| formula | symmetry | system | theory | electron affinity [eV] |
|---|---|---|---|---|
| Ti2GeO6 | C2/c | (110) surface, 7.7 Å film | SG4 | 4.23 |